Simulation summary

Crystal & Symmetry & Theory & Bulk modulus [GPa] \\
\hline
InGa3P2Sb2 & P-4m2 & GGA-PBEsol & 61 \\
ScAsO3 & R3m & GGA-PBEsol & 90 \\